vapor-phase oxidative addition (OA) step IrCl(CO)2 + CH3CH2I → Ir(C2H5)ClI(CO)2 by ωB97X-D3(BJ) -> Hirshfeld stockholder charge of the first reactant's iridium atom 0.11 e, length of the reacting C–I bond in the second reactant 2.13 Å, Mayer bond order of the reacting C-I bond in the second reactant 1.03, Hirshfeld partial charge on C at the reaction site of the second reactant -0.08 e